Calculated properties

| formula | case | method | remark | total electron-impact ionization cross section at 100 eV [Å²] | total electron-impact ionization cross section at 200 eV [Å²] | total electron-impact ionization cross section at 500 eV [Å²] | total electron-impact ionization cross section at 1000 eV [Å²] |
|---|---|---|---|---|---|---|---|
| gaseous Ta(SiH3)F4 | name: tetrafluoro(silyl)tantalum | binary-encounter-Bethe (BEB) theory on G0W0 levels//ωB97X-D3(BJ) | not checked against measurements | 12.7 | 10.9 | 6.89 | 4.31 |